{"compound": "Y6RhTe5", "space_group": "C2/m", "method": "hybrid DFT (HSE06)", "theoretical band gap [eV]": 0.00}
{"compound": "tetragonal Cu2NiAsS4", "space_group": "No. 121", "method": "hybrid DFT (HSE06)", "theoretical band gap [eV]": 0.00}
{"compound": "Rb2ICl", "space_group": "R-3m", "method": "hybrid DFT (HSE06)", "theoretical band gap [eV]": 4.88}
{"compound": "BaIn2ZrF8", "space_group": "P2/m", "method": "hybrid DFT (HSE06)", "theoretical band gap [eV]": 3.07}